Simulation summary

orthorhombic ZnSiN$_2$(100) slab, t$_{film}$ = 13.1 Å by PBE -> CBM depth below vacuum 3.42 eV
columbite-type SnO$_2$(100) slab, t$_{film}$ = 4.7 Å by r²SCAN -> CBM depth below vacuum 6.39 eV; vs experiment: SnO2 (P42/mnm): electron affinity = 4.8 eV
monoclinic AlBNP(010) slab (space group No. 8), t$_{film}$ = 7.7 Å by PBE+D3(BJ) -> CBM depth below vacuum 4.05 eV
rhombohedral ordered Hg$_{0.8}$Zn$_{0.2}$S(11$\bar{2}$0) slab (space group No. 160), t$_{film}$ = 8.3 Å by PBEsol -> CBM depth below vacuum 4.87 eV